Zn2SnTe4 in P-42m, holes by HSE06 + spin-orbit coupling → largest ratio of power factor to scattering time at 300 K 5.7 ×10¹⁰ W/(m K² s), largest ratio of power factor to scattering time at 600 K 22 ×10¹⁰ W/(m K² s), largest ratio of power factor to scattering time at 900 K 43 ×10¹⁰ W/(m K² s)
NiGeB2O6 in R-3, rhombohedral, T = 600 K by r2SCAN+U → median free path of the heat carriers 23 nm, median phonon group velocity (heat-carrying modes) 4.6 km s⁻¹, median lifetime of the phonons responsible for heat conduction 5.1 ps
Na2HPO3 in P21/c, at 300 K by r2SCAN → upper cut-off frequency enclosing 50% of the integrated spectral thermal conductivity κ(ω) for 100 nm grains 65 cm^-1, upper cut-off frequency enclosing 90% of the integrated spectral thermal conductivity κ(ω) for 100 nm grains 157 cm^-1
iron chloride FeCl2 in C2/m, monoclinic by HSE06 → high-frequency dielectric constant 3.34, refractive index n 1.83, optical anisotropy Δn 0.197, sub-bandgap reflectance 0.086, high-frequency polarizability α∞ 6.79 Å³ per formula unit [measured: FeCl2 (R-3m): refractive index 1.567 (at 589 nm, 298 K)]